Calculated properties

Task: estimate the HSE06 on r²SCAN geometries result for a Zn atom (bonded to 4 O and 1 H; to 4 O without the defect; 1.72 Å from the defect) at interstitial H (charge -1; as H on metal; nearest metals Zn at 1.7 Å, Zn at 1.7 Å, Zn at 3.1 Å, Zn at 3.1 Å and Zn at 3.3 Å) in amorphous In-Ga-Zn oxide (In:Ga:Zn = 1:3:6) (remark: such values missed their lab check; a learned potential made the glass; usually not the lowest form at this charge).
Answer: quadrupole coupling C_Q of ⁶⁷Zn 12.9 MHz